Calculations on substitutional niobium on the aluminum site in AlGaSb₂ (P4̄m2, No. 115) (atomically ordered alloy) with r²SCAN+rVV10 yield a net atomic charge of Nb from Bader analysis, defect charge state +1 of 1.06 e and a net atomic charge of Nb from Bader analysis, defect charge state 0 of 0.97 e.

Calculations on the reaction Ni(tmeda)(CH₃)Cl* + H* → Ni(tmeda)Cl* + CH₄* on Ni(111) (tmeda: tetramethylethylenediamine) with rev-vdW-DF2 (remark: this method missed its lab check; only an estimate, as no saddle converged; further bonds break past the saddle) yield an Ea relative to separately adsorbed reactants of 0.63 eV.